At the HSE06 hybrid DFT level, Al4MnPd5 [P4/mmm] (remark: not the ground state) shows a formation energy from the elements of -1.0 eV per atom.
At the r2SCAN+rVV10 level, Ba3FeNb2O9 [P-3m1] (remark: doubtful: it includes the strain energy of another functional's geometry) shows a formation energy from the elements of -3.1 eV per atom.
At the DFT-LDA level, ZnHg4SeTe4 [Imm2] shows a formation energy from the elements of -0.1 eV per atom.
According to GAM, Pt5Cu3 [P4/mmm] has a formation energy from the elements of -0.1 eV per atom.
At the rev-vdW-DF2 level, Ta2NbW5 [Amm2] (remark: doubtful: it includes the strain energy of another functional's geometry) shows a formation energy from the elements of -0.1 eV per atom.
According to PET-OMat-S (machine-learned potential), Re2MoSe4Te2 [P3m1] (remark: doubtful: it includes the strain energy of another functional's geometry) has a formation energy from the elements of -0.2 eV per atom.
According to r2SCAN meta-GGA, Nb3Cr [P63/mmc] has a formation energy from the elements of 0.2 eV per atom.
At the HSE06 hybrid DFT level, Au2HgSiSTe3 [Cm] shows a formation energy from the elements of -0.2 eV per atom.
According to GGA-PBEsol, Au2Zn2F7 [C2/m] has a formation energy from the elements of -1.4 eV per atom.
According to HSE06 hybrid DFT, La2MnZnAs2S2 [P-4m2] (remark: doubtful: it includes the strain energy of another functional's geometry) has a formation energy from the elements of -1.3 eV per atom.
According to r2SCAN meta-GGA, Ti4CN3 [Cmmm] has a formation energy from the elements of -1.8 eV per atom.
According to PET-OMat-S+D3(BJ) (machine-learned potential), LaHI2 [P63/mmc] has a formation energy from the elements of -1.6 eV per atom.
According to DFT-LDA, Au3Ag [Pmm2] (remark: doubtful: it includes the strain energy of another functional's geometry) has a formation energy from the elements of 0.0 eV per atom.
According to r2SCAN-L, NbCr2B4 [Immm] (remark: doubtful: it includes the strain energy of another functional's geometry) has a formation energy from the elements of -0.5 eV per atom.
According to r2SCAN meta-GGA, Nb2Co2GaAs [I-42d] has a formation energy from the elements of -0.5 eV per atom.
At the r2SCAN meta-GGA level, Sc3Ti3FeBiSb [P-62c] shows a formation energy from the elements of -0.5 eV per atom.